DFT results

interstitial boron atom at the commensurate interface between tetragonal WSi2(110) and the Ta-terminated (0001) surface of WC-type TaN, 1 solute per 0.71 nm², 4:9 surface unit cell match, twist angle 0.2°, TaN strain 3.1% and 2.3% by RPBE (remark: not checked against measurements; an idealized interface, with no sites tried inside the TaN) -> E_seg,min (bulk interstitial reference in WSi2, negative = bound) -2.37 eV
interstitial B at the (112)[1-10] symmetric tilt grain boundary in C11b WSi2, most stable interstitial site, one solute atom per 0.82 nm² by r2SCAN meta-GGA (remark: not checked against measurements) -> segregation energy from the WSi2 lattice interior, interstitial reference site (negative = stable segregation) -1.86 eV